{"formula": "RuO2 (ruthenium(IV) oxide)", "sg": "P42/mnm", "case": "rutile structure", "expt.": "a = 4.51, c = 3.11 Å (tetragonal)", "xc": "r2SCAN", "a [angstrom]": 4.479, "c-axis lattice parameter [angstrom]": 3.108}
{"formula": "a shorted capacitor of wurtzite Al0.67Sc0.33N (0001) between N-ended TiN(111) electrodes", "case": "8 cation planes thick, ordered alloy with zigzag chains of the rarer cation, rock-salt TiN strained to fit the film, abrupt single-domain model", "xc": "PBEsol in Quantum ESPRESSO on r²SCAN+rVV10 geometries", "remark": "the same calculation in HSE06 missed its lab check; the electrode is strained by up to 5.6%", "electron barrier Φe at the interface with negative bound polarization charge [eV]": 2.13, "electron SBH at the interface on the head side of the polarization vector [eV]": 2.15, "hole barrier Φh at the interface with negative bound polarization charge [eV]": 0.67, "p-type SBH (polarization into the interface) [eV]": 0.65}
{"formula": "N_3≡Ge configuration, Ge substituting for the dangling-bond Ga, near the interface of Si3N4 on the polar GaN faces", "case": "in the GaN, 0.6 Å away from interface 1 with Si3N4, gallium face (0001)", "xc": "HSE06", "remark": "one site in one model", "M_tot (spin) for charge state +1 [μ_B]": 1, "shortest bond distance from the Ge atom, to a neighbouring N, charge state +1 [angstrom]": 1.899, "IAO atomic charge of Ge for the defect in charge state +1 [e]": 0.93, "largest atomic Hirshfeld spin population, on Ge, charge state +1 [μ_B]": 0.48}
{"formula": "monoclinic ZrO2", "sg": "P21/c", "case": "Ga on Zr's site next to Ta on Zr's site, charge 0, atom: O with 1 Ga at 2.02 Å, 1 Ta at 2.05 Å and 1 Zr at 2.13 Å, 2.0 Å from the defect", "xc": "PBEsol ΔSCF on r²SCAN geometries", "remark": "such values missed their lab check", "O 1s binding energy shift with respect to the corresponding site in the pristine bulk [eV]": 0.11, "O 1s binding energy minus its site-averaged value in the defect-free lattice [eV]": -0.11}
{"formula": "O vacancy near the monoclinic-HfO2(001)/amorphous-SiO2 interface", "case": "6.2 Å deep in a-SiO2, measured from interface 1", "xc": "TASK", "remark": "one site in one model; shallow levels aren't counted; includes a wider rearrangement of the stack", "equilibrium defect charge state for EF at the monoclinic HfO2 VBM [e]": 2, "thermodynamically stable charge q with EF at EC of monoclinic HfO2 [e]": 0.00}
{"formula": "reactant complex of the gas-phase oxidative addition RhCp + HBr → RhHCpBr", "case": "2S+1 = 3", "xc": "ωB97X-D3(BJ)", "bromine–hydrogen distance for the bond that the reaction cleaves [angstrom]": 1.43, "Mayer bond order of the Br–H bond broken in the reaction": 0.94, "d(Rh–Br) for the bond formed by the reaction [angstrom]": 2.52, "MBO of the Rh–Br bond that forms in the reaction": 0.43, "d(Rh–H) for the bond formed by the reaction [angstrom]": 3.24, "MBO of the Rh–H bond that forms in the reaction": 0.00}
{"formula": "MoP (molybdenum phosphide)", "sg": "P-6m2", "case": "substrate-free layer, 0.65 nm thick, parallel to the (11-20) plane, 4 atomic layers thick, top surface covered by an ordered fluorine overlayer at 5.6 atoms nm⁻², T = 300 K, current ∥ [1-100]", "xc": "PBEsol on rescaled r²SCAN geometries", "remark": "not checked against measurements", "Sharvin conductance per unit width with EF shifted by -0.2 eV [G₀/nm]": 2.40, "Sharvin conductance per unit width with EF shifted by -0.1 eV [G₀/nm]": 2.09, "Sharvin conductance per unit width with EF shifted by +0.1 eV [G₀/nm]": 0.977, "Sharvin conductance per unit width with EF shifted by +0.2 eV [G₀/nm]": 2.27}
{"formula": "hydroxylated α-cristobalite SiO2(101) (single silanols, 4.9 OH/nm²)", "case": "reaction O-Zr(NMe2)3* + H2S → O-Zr(NMe2)2(SH)* + HNMe2 (co-reactant's ligand exchange; following O-H* + Zr(NMe2)4 → O-Zr(NMe2)3* + HNMe2; the grafted Zr is bonded to one O and one OH of the surface), in-plane supercell area of 1.63 nm²", "xc": "r²SCAN+rVV10", "remark": "the starting surface has a lower form", "theoretical thin-slab band gap including surface states before the reaction [eV]": 3.79, "theoretical thin-slab band gap with surface states for the activated complex [eV]": 3.54, "theoretical E_LUMO − E_HOMO of the thin slab after the step (surface states counted, any volatile product removed) [eV]": 3.96}
{"formula": "reaction Rh(EtCp)(chd)* → Rh(chd)* + (EtCp)* on Rh(111) precovered with 5.7 NH per nm²", "case": "1.57 nm² cell, chd: 1,3-cyclohexadiene", "xc": "rev-vdW-DF2", "remark": "DFT didn't follow the whole path", "Rh-C bond length in the transition state (breaking bond) [angstrom]": 2.13, "transition-state imaginary-mode wavenumber with immobile slab atoms, sign dropped [1/cm]": 88, "net adsorbate charge at the transition state from Bader analysis [e]": -0.01, "ZPE correction to the forward barrier [eV]": -0.05}
{"formula": "GaAlAs2:Si (P-4m2, 12.5% of Ga sites, [Si] = 1.4×10²¹ cm⁻³)", "case": "neutral dopants periodically arranged in the ordered alloy, cell fixed to the undoped r2SCAN one, site point group -42m", "xc": "r2SCAN", "remark": "not checked against measurements", "mean Si nearest-neighbour bond length [angstrom]": 2.412, "displacement of the Si atom from its ideal lattice site [angstrom]": 0.00, "mean radius R1 of the replaced atom's first coordination shell in the dopant-free host [angstrom]": 2.460}
{"formula": "O vacancy near the interface of HfO2/SiO2 on Si(001) (model 2)", "case": "a-SiO2, 2.8 Å from interface 3, the 2nd SiO2/HfO2 interface, site with 2 Si neighbours", "xc": "HISS", "remark": "one site in one model; shallow levels aren't counted", "defect charge stable across the Si bandgap [e]": 0.00}
{"formula": "ferroelectric Pca2_1 HfO2(001) film sandwiched between Ti-terminated TiN(111) electrodes under short-circuit conditions", "case": "8 cation planes thick, rock-salt TiN strained to fit the film, abrupt single-domain model, polarization counted from cubic fluorite, with 1/2 O added for each outermost cation at its top interface, polarized toward the top interface", "xc": "r²SCAN+rVV10", "remark": "not checked against measurements; includes any change in the interface's reconstruction", "formation energy of the O-rich interface from the stoichiometric one, referenced to O2 at 0 K without correction [eV per O added]": -5.71}
{"formula": "wurtzite Al0.67Sc0.33N(0001) capacitor with short-circuited Pd(001) electrodes", "case": "tFE = 8 cation layers, ordered alloy (minority-cation zigzag chains), Pd (fcc) strained to the FE, abrupt interfaces, single domain", "xc": "r²SCAN+rVV10", "remark": "not checked against measurements", "mean out-of-plane polar cation–anion displacement δz in the bulk crystal [angstrom]": 0.50}
{"formula": "one HF molecule on free-standing graphene with a 16-atom hole (four rings, fused as in pyrene) whose 10 rim atoms are replaced by O", "xc": "r²SCAN+rVV10", "remark": "r2SCAN+rVV10 missed its lab check on the few such cases measured", "physisorption energy E_phys (negative if exothermic) [eV]": -0.219}
{"formula": "hydrogen-terminated Si0.5Ge0.5 (100)-(2×1) with singly capped dimer atoms, modified by adding 3.3 × 10¹⁴ cm⁻² of HCl", "case": "recoil ejection of GeHSiCl3 from the surface, Ge at z_top − 3.46 Å (z_top = highest atom), GeHSiCl3 kicked as one unit along the outward normal, bonded to the surface via 1 Ge-Ge and 1 Ge-Si, A = 1.22 nm², T = 0 K, 9.963 eV recoil, single trajectory", "xc": "r²SCAN molecular dynamics", "greatest atomic displacement in the substrate at the instant the recoiling GeHCl3Si escapes [angstrom]": 0.56}
{"formula": "breakdown of Zn(C2H5)2* into Zn(C2H5)* and C2H5* on an Mo(110) surface carrying a preadsorbed Br layer of 5.3 atoms per nm²", "case": "in-plane cell area 1.12 nm²", "xc": "harmonic transition-state theory on r²SCAN+rVV10//rev-vdW-DF2", "remark": "the same calculation in rev-vdW-DF2 missed its lab check on clean surfaces' barriers; the layer rearranges into a higher form than its reference, and a lower one may exist; may be too fast, as any rise to the separated fragments isn't counted", "log10 of the forward rate constant in s⁻¹ at 200 °C": 11.3, "log10 of the forward rate constant in s⁻¹ at 300 °C": 11.6, "log10 of the forward rate constant in s⁻¹ at 400 °C": 11.8, "decadic logarithm of the reactive sticking coefficient at 300 °C in the absence of blocking by the layer": 0.0}
{"formula": "rutile TiO2 with 3 P for Ti and 1 Li for Ti in 16 formula units", "case": "lowest arrangement found, stress-free, space group P1, the ideal rutile cell's axes a ≤ b, single domain at 0 K and fixed strain", "xc": "LDA", "remark": "the same calculation in r2SCAN+rVV10 missed its lab check; the rutile cell can't hold a distortion that may lower it; the cell is polar, so this may be a frozen ferroelectric's response; undoped rutile TiO2 comes out much too soft", "mean static relative permittivity": 47.2, "zero-frequency relative permittivity along a": 41.8, "b-axis static dielectric constant": 49.0, "static dielectric constant along c": 50.8}
{"formula": "non-crystalline InGaZnO4 formed by cooling at 270 kelvin per picosecond", "case": "H atom (neighbours Ga at 1.76 Å (which has 5 O), In at 2.02 Å (5 O); nearest O at 2.46 and 2.56 Å) at an O vacancy with one H 3.6 Å away (charge -1; as H on metal; the missing O was bonded to 2 In and 1 Ga; the metals nearest to the vacant site are Zn at 1.5 Å, In at 1.9 Å, Zn at 2.1 Å, Zn at 2.6 Å and Ga at 3.0 Å)", "xc": "HSE06 on r²SCAN geometries", "remark": "such values missed their lab check, which had only other elements; a learned potential made the glass; metals trap two of the electrons, and in HSE06 such forms are almost never as stable as charge +1; includes a lasting rearrangement of the glass", "C_Q(²H) [MHz]": 0.063, "quadrupolar asymmetry parameter ηQ": 0.04}
{"formula": "a-InZnO (In:Zn = 1:1)", "case": "O atom (bonded to 1 In and 2 Zn; to 2 In and 2 Zn without the defect; 3.05 Å from the defect) at an O vacancy (charge +2; the missing O was bonded to 2 In and 2 Zn; nearest metals Zn at 2.1 Å, In at 2.3 Å, Zn at 2.5 Å, In at 3.0 Å and In at 3.6 Å)", "xc": "HSE06 on r²SCAN geometries", "remark": "such values missed their lab check; a learned potential made the glass; includes a lasting rearrangement of the glass; the sign means little, as η is near 1", "¹⁷O QCC (C_Q) [MHz]": -1.88}
{"formula": "As dangling bond (backed by two Ga and one As) with added F near the interface of Al2O3 on As-terminated GaAs(001)", "case": "1.2 Å from interface 2 on the GaAs side, bottom As-terminated GaAs(001) surface in contact with Al2O3", "xc": "r2SCAN", "remark": "one site in one model; the site was built around H, so may be tight; a lower structure may be missing; the passivant doesn't stay bonded at the defect; the defect moves or rebonds away from this site; not checked against measurements", "binding energy of F relative to a free F atom (positive if bound), charge state -1 before and after binding [eV]": 3.76, "fluorine binding energy referenced to the free atom (Fermi energy at the GaAs valence-band maximum, positive if favourable) [eV]": 4.14}
{"formula": "aqueous cleavage of the Si-O bond of Si(OH)-O at a corner of the cage Si4O6, whose other corners bear H (a cluster model of SiO2) by water (helped by H3PO4)", "case": "1 M etchant, 3 more waters treated explicitly, associative channel", "xc": "ωB97M-V/SMD//B3LYP-D4", "remark": "this method missed its lab check", "Δ‡G at 25 °C (greatest increase from the reactants or any preceding local minimum) [kJ/mol]": 63.0, "log₁₀(k_TST/s⁻¹) per bond (25 °C, [etchant] = 1 M)": 1.7, "log k2 (Eyring, per bond, k2 in M⁻¹ s⁻¹, 25 °C, infinite dilution)": 1.7}
{"formula": "amorphous In-Ga-Zn oxide (In:Ga:Zn = 2:1:3)", "case": "In atom (with a share of the trapped electrons; neighbours O at 2.18, 2.20, 2.27 and 2.34 Å; nearest metal Zn at 2.80 Å; 4.44 Å from the defect) at interstitial H (charge -1; as a hydroxyl; nearest metals Zn at 2.3 Å, Zn at 2.3 Å, Zn at 2.5 Å, Zn at 2.6 Å and Zn at 2.8 Å)", "xc": "HSE06 ΔSCF on r²SCAN geometries", "remark": "not checked against measurements; a learned potential made the glass; metals trap two of the electrons, and in HSE06 such forms are almost never as stable as charge +1; includes a lasting rearrangement of the glass; without the cell's charged background, about 0.2 eV higher per unit of positive charge", "In 3d core-level shift (CLS) from the mean In binding energy in the pristine film [eV]": -0.15}
{"formula": "TiN(111), with a full layer of NH in the places of the next N", "case": "surface N atom (bonded to H and 3 Ti, and to Al of the adsorbate; donating an H bond to N; 0.2 Å above the adsorbate-free surface's top heavy atom) beside intact adsorbed AlEt3, coverage 1.08 per nm²", "xc": "PBEsol ΔSCF on r²SCAN+rVV10 geometries", "remark": "its lab check passed, but had no case like this; an idealized termination", "N 1s core-level binding energy (CLBE, Fermi-level reference, aligned to one measured peak) [eV]": 397.05, "XPS chemical shift of N 1s from the substrate component [eV]": -0.39}
{"formula": "gaseous GaCl2(hmds)⁻", "case": "doublet, anion of: (bis(trimethylsilyl)amido)dichlorogallium", "xc": "ωB97X-D3(BJ)", "zero-point energy correction [eV]": 6.322}